Computed values

compound	case	theory	remark	stable charge across the gap of Si [e]
O interstitial near the Si(111) interface with SiO2	2.5 Å into the Si from interface 2, bonded to 2 Si at charge 0	HSE06	one site in one model; shallow levels aren't counted	0.00